First-principles data

| crystal | symmetry | system | method | result |
|---|---|---|---|---|
| Al6PAs5 | #115 | under an applied pressure of 3 GPa | r2SCAN | lowest optical phonon at the zone centre (negative if imaginary) 68.94 cm⁻¹; mean lattice thermal conductivity at 300 K 60.90 W/(m K); lattice thermal conductivity across the c axis at 300 K 67.93 W/(m K); lattice thermal conductivity along the c axis at 300 K 46.84 W/(m K); mean lattice thermal conductivity at 300 K with a single isotope of each element 60.90 W/(m K) |
| CsScS2 | #194 | - | r2SCAN | lowest optical phonon at the zone centre (negative if imaginary) 48.87 cm⁻¹ |
| Ba2Mg2As2O | #194 | - | r2SCAN | lowest optical phonon at the zone centre (negative if imaginary) 44.91 cm⁻¹; mean lattice thermal conductivity at 300 K 3.788 W/(m K); lattice thermal conductivity across the c axis at 300 K 4.126 W/(m K); lattice thermal conductivity along the c axis at 300 K 3.111 W/(m K); mean lattice thermal conductivity at 300 K with a single isotope of each element 3.826 W/(m K) |
| Al2Ga2PAs3 | #25 | - | GFN1-xTB (tight binding) | lowest optical phonon at the zone centre (negative if imaginary) 55.47 cm⁻¹ |
| NiPt2 | #139 | - | r2SCAN | lowest optical phonon at the zone centre (negative if imaginary) 90.82 cm⁻¹ |
| AlInSbBi | #25 | -1.6% biaxial strain parallel to (010) | vdW-DF2 | lowest optical phonon at the zone centre (negative if imaginary) 34.64 cm⁻¹ |
| Cd3ZnO4 | #215 | +1% biaxial strain parallel to (110) | PBEsol | lowest optical phonon at the zone centre (negative if imaginary) 73.13 cm⁻¹ |
| MgYInCu | #216 | - | PET-OMat-S (machine-learned potential) | lowest optical phonon at the zone centre (negative if imaginary) 73.69 cm⁻¹ |
| BaSiF6 (barium hexafluorosilicate) | #148 | - | r2SCAN | lowest optical phonon at the zone centre (negative if imaginary) 76.82 cm⁻¹; mean electronic relative permittivity 2.114; long-wavelength refractive index (mean over directions) 1.454; birefringence (extraordinary less ordinary index) -0.008 |
| KAlGeO4 | I-4 | on the lattice of KAlSiO4 | r2SCAN | lowest optical phonon at the zone centre (negative if imaginary) 104.7 cm⁻¹; mean electronic relative permittivity 2.458; long-wavelength refractive index (mean over directions) 1.568; birefringence (extraordinary less ordinary index) -0.008 |
| 3R-molybdenum disulfide | #160 | +1% uniaxial strain parallel to [1-100] | rVV10 | lowest optical phonon at the zone centre (negative if imaginary) 267.9 cm⁻¹ |
| Sn2PtS3Se3 | #8 | under an applied pressure of 1 GPa | rVV10 | lowest optical phonon at the zone centre (negative if imaginary) 54.06 cm⁻¹ |
| InGaAl2Sb4 | #111 | - | PBEsol | lowest optical phonon at the zone centre (negative if imaginary) 41.64 cm⁻¹ |
| delafossite ScCuO2 | R-3m | - | r²SCAN+D3(BJ)-ATM | lowest optical phonon at the zone centre (negative if imaginary) 137.7 cm⁻¹; mean electronic relative permittivity 5.530; long-wavelength refractive index (mean over directions) 2.352; birefringence (extraordinary less ordinary index) -0.192 |
| Ga4PAs2Sb | #82 | -3% [110] uniaxial strain, lateral dimensions fixed | HSE06 | lowest optical phonon at the zone centre (negative if imaginary) 76.41 cm⁻¹ |
| InAl3AsSb3 | #38 | - | PET-MAD-S 1.6 (machine-learned potential) | lowest optical phonon at the zone centre (negative if imaginary) 42.55 cm⁻¹; mean lattice thermal conductivity at 300 K 18.49 W/(m K); mean lattice thermal conductivity at 300 K with a single isotope of each element 18.70 W/(m K) |
| 4H-silicon carbide | - | applied [0001]–[1-100] shear of +3% | non-SCC DFTB (tight binding) | lowest optical phonon at the zone centre (negative if imaginary) 201.8 cm⁻¹ |
| Ga2TeSe | #160 | - | rev-vdW-DF2 | lowest optical phonon at the zone centre (negative if imaginary) 49.06 cm⁻¹ |
| Sc3Ru2Ir | #123 | - | PBEsol | lowest optical phonon at the zone centre (negative if imaginary) 83.02 cm⁻¹; resistivity from phonons at 300 K (in the basal plane) 5.874 μΩ cm; resistivity from phonons at 300 K (along c) 5.475 μΩ cm; electron-phonon coupling constant λ 0.243; electrons' mean free path at 300 K 16.39 nm |
| CdZn3S3Te | #156 | under an applied pressure of 0.5 GPa | Stillinger-Weber (force field) | lowest optical phonon at the zone centre (negative if imaginary) 57.64 cm⁻¹ |
| CsKAsH | P3m1 | on the lattice of CsKPH | r2SCAN | lowest optical phonon at the zone centre (negative if imaginary) 59.13 cm⁻¹ |
| CaPdRuGe2 | I-4m2 | - | PBEsol | lowest optical phonon at the zone centre (negative if imaginary) 138.9 cm⁻¹ |
| Zr3MoRu2 | #123 | - | r2SCAN | lowest optical phonon at the zone centre (negative if imaginary) 85.68 cm⁻¹ |
| Mg2YCu2 | I4/mmm | on the lattice of Mg2YPd2 | r2SCAN | lowest optical phonon at the zone centre (negative if imaginary) 111.9 cm⁻¹ |
| Cd6BeS7 | #160 | - | PET-MAD-S 1.6 (machine-learned potential) | lowest optical phonon at the zone centre (negative if imaginary) 22.40 cm⁻¹ |
| Fr2CsH3 | #139 | lattice parameters set to Fr2RbH3 values | r2SCAN | lowest optical phonon at the zone centre (negative if imaginary) 21.07 cm⁻¹; mean electronic relative permittivity 3.173; long-wavelength refractive index (mean over directions) 1.781; birefringence (extraordinary less ordinary index) -0.001 |
| Ca4Mg | #87 | - | r2SCAN | lowest optical phonon at the zone centre (negative if imaginary) 85.91 cm⁻¹ |
| BaLuO2Cl | #99 | - | PET-MAD-S 1.6+D3(BJ) (machine-learned potential) | lowest optical phonon at the zone centre (negative if imaginary) 105.8 cm⁻¹; mean lattice thermal conductivity at 300 K 7.974 W/(m K); lattice thermal conductivity across the c axis at 300 K 10.89 W/(m K); lattice thermal conductivity along the c axis at 300 K 2.147 W/(m K); mean lattice thermal conductivity at 300 K with a single isotope of each element 8.004 W/(m K) |
| ZnY2O4 | Cmcm | - | MACE-MPA-0 (machine-learned potential) | lowest optical phonon at the zone centre (negative if imaginary) -80.19 cm⁻¹ |
| Ga3AlP2Sb2 | #160 | lattice parameters set to Ga3AlAs2Sb2 values | PBEsol | lowest optical phonon at the zone centre (negative if imaginary) 42.13 cm⁻¹ |
| VPd2Ag | #123 | - | r2SCAN | lowest optical phonon at the zone centre (negative if imaginary) 92.10 cm⁻¹ |
| Ti6HfAl | P-6m2 | +1% biaxial strain in the (0001) plane | PBEsol | lowest optical phonon at the zone centre (negative if imaginary) 93.53 cm⁻¹ |